Computed values

[HSE06 hybrid DFT] ferroelectric orthorhombic hafnium dioxide, Hf-site vacancy, net spin 0 μB at charge 0 and 1 μB at charge -1 (remark: the same atoms are lower as another defect; a lower electronic state was found; one vibration describes it poorly; such values missed their lab check): SHR in charge state 0, from the geometry of charge state -1 = 29, 1D effective phonon energy ħΩ, charge 0, 0/-1 CCD = 82 meV, SHR in charge state -1, from the geometry of charge state 0 = 130, 1D effective phonon energy ħΩ, charge -1, 0/-1 CCD = 32 meV